Simulation summary

We ran r²SCAN on Ge<sub>Si</sub> in wurtzite-stannite Cu<sub>2</sub>CdSiS<sub>4</sub> (1/4 substitution) and found that its ΔE<sub>sub</sub> is 1.0 eV.
When Y2Co2IrRh [C2/m] is calculated with PBEsol+DMFT (remark: not the ground state), the theoretical electronic band gap is 0.0 eV.
We ran GGA-PBEsol on Pb<sub>Ba</sub> (6-fold site) in Ba<sub>3</sub>MoO<sub>6</sub> [C2/m, #12] (1/12 substitution) and found that its ΔE<sub>sub</sub> is 3.4 eV.
We ran SevenNet-0 (machine-learned potential) on RuIr8 [I4/mmm] and found that its E<sub>f</sub> is 0.0 eV per atom.